Computed values

crystal, case, functional, remark, energy measured from that of the polar phase [meV per 4-atom cell]
single-layer GeSe with the SnS-type structure, "at +2% strain along the armchair axis with the other axis held, in a form with the cell's two metals shifted opposite ways, on the polar form's lattice", r2SCAN, not checked against measurements, 233.34
monolayer SnS in the SnS-type structure, "at -2% biaxial strain, in a form with the cell's two metals shifted opposite ways, on the polar form's lattice", r2SCAN, not checked against measurements, 82.40